Rb2SeCl4Br2 (I4/mmm) | r2SCAN | a-axis lattice constant 7.294 Å | lattice constant c 10.21 Å | volumetric mass density 3.371 g/cm3 | average nearest-neighbor distance 2.726 Å | mean shortest distance from Br to any other atom 2.581 Å
AlSnZnZr (No. 47) | PET-MAD-S 1.6 (machine-learned potential) | heat of formation -0.36 eV per atom
MgCu4In (F-43m) | HSE06 | lowest ω_opt(Γ) (< 0 if imaginary) 83.84 1/cm
AuZn (No. 164), 3 + 3 superlattice | PBEsol | density of states N(E) averaged over approximately EF ± 0.4 eV 0.302 states/eV per atom | isotropically averaged Drude plasma energy 7.909 eV | intraband plasma energy for polarisation parallel to the basal plane 8.493 eV | Drude plasma frequency for light polarized along c 6.587 eV | ⟨ρλ⟩ (orientational average) 9.211 10⁻¹⁶ Ω m² | basal-plane ρλ 7.864 10⁻¹⁶ Ω m²
AlNi5 (No. 65), -4.5% uniaxial strain along [001], other dimensions held | r2SCAN | magnetization M 0.33 μB/atom
Ga3LaZn (No. 107) | PET-OMAD-S (machine-learned potential) | lowest ω_opt(Γ) (< 0 if imaginary) 34.80 1/cm
KSnH (Ama2), -3% biaxial strain in the (001) plane, other dimensions held | MN15-L | calculated bandgap 0.25 eV
HgMgMn2Te4 (No. 6) | vdW-DF2 (remark: not the ground state) | maximum site-projected spin moment 4.659 Bohr magnetons
CsRbV2N4 (F-43m) | LDA | calculated bandgap 0.55 eV
wurtz-kesterite Ag2S4SiZn, +3% biaxial strain in the (010) plane, other dimensions held | HSE06 | calculated bandgap 2.69 eV [expt.: unstrained Ag2S4SiZn (monoclinic, Pc): band gap 3.28 eV (direct)]
Cu3Hg2 (No. 12) | HSE06 | heat of formation 0.07 eV per atom
IrMoTa2 (No. 225) | PBEsol | lowest ω_opt(Γ) (< 0 if imaginary) 136.0 1/cm
FeTe4Zn3 (No. 111) | PBEsol | bulk elastic modulus 50 GPa
Al3AsGaNP2 (No. 6) | r2SCAN | average distance d_avg from N to the 4 nearest atoms 2.044 Å | average distance d_avg from P to the 4 nearest atoms 2.364 Å
CsVOBr3Cl (P1) | r2SCAN (remark: doubtful: it includes the strain energy of another functional's geometry) | heat of formation -1.70 eV per atom
S2SeY2 (No. 71) | PBEsol | VRH shear modulus G 26.15 GPa | VRH Young's modulus 67.54 GPa | VRH Poisson's ratio 0.291 | longitudinal sound velocity vl (polycrystalline) 4.715 km s⁻¹ | speed of sound (shear waves, polycrystal) 2.559 km s⁻¹